Simulation summary

r2SCAN shifted to the HSE06 gap gives tetragonal Eu1 N2 Si1 (I-42d, #122) a static refractive index n(0) of 2.38, an electronic part of the relative permittivity (ε_el) of 5.65, a n(589 nm) of 2.57, a birefringence Δn at long wavelengths of 0.093, a birefringence Δn at 589 nm of 0.132 and an Abbe number (ν_d) of 5.5.